Computed values

BaIrGe (P4/nmm) by DFT (r2SCAN) -> bulk modulus 32 GPa
Rb₃YTeO₆ (R3̄c) by DFT (r2SCAN) -> bulk modulus 50 GPa